Calculations on Ta2Nb3Pt intermetallic (Cmmm) with GGA-PBEsol yield a formation energy of -0.2 eV per atom. Calculations on a barium atom occupying a potassium lattice site (BaK) in KCu4S3 (potassium copper sulfide) (P4/mmm) (1/4 substitution) with HSE12s yield a density of states within about 0.4 eV of the Fermi level of 0.302 states/eV per atom. With HSE, we obtain for a (111) slab of ceria (CeO2) (Fm-3m) (6.2 Å slab) a mean distance to the nearest neighbour of 2.279 Å, a distance between the film's outermost nuclei of 4.560 Å and a shortest distance between two atoms of 2.256 Å. With WC, we obtain for a (110) slab of Sr2PtH6 (strontium platinum hydride) (Cmce) (7.7 Å slab) a calculated smallest direct gap of 2.105 eV. Calculations on a (100) slab of Cs3NaTe4 (cesium sodium telluride) (Immm) (8.6 Å slab) with SCAN+rVV10 yield a work function of 3.0 eV. With GGA-PBEsol, we obtain for a neutral tin-site vacancy (VSn) (site 1 of 5) in Sn7Ge2Si7 (P2) (32-site supercell, all Δμ = 0 relative to the elemental phases) (remark: doubtful: a label or description may not fit the structure that was computed) a formation energy of 1.8 eV. Calculations on a (100) slab of Mg3Hg2Se5 (magnesium mercury selenide) (I-4m2) (4.3 Å slab) with HISS yield an ionization potential of 6.3 eV. With HSE06+D3, we obtain for a 2D sheet of LaFAt2 (R3m) (4-layer-thick film) (remark: doubtful: the result may have an error that comes from the set-up or the analysis) an ionization potential of 6.3 eV. With HSE, we obtain for MgCd3S2Se2(11-20) surface (R3m) (8.4 Å slab) an ionization potential of 6.5 eV. Calculations on Mn2FePtPd8 intermetallic (Cm) with r²SCAN yield a formation energy of -0.3 eV per atom. With LDA, we obtain for the (110) surface of CoPtCu2 (P4mm) (7.5 Å film) (remark: doubtful: it includes the strain energy of another functional's geometry) a surface energy of 2.4 J/m². With HSE, we obtain for the (11-20) surface of SrIr2CuGa4 (R-3m) (8.5 Å film) a work function of 4.0 eV.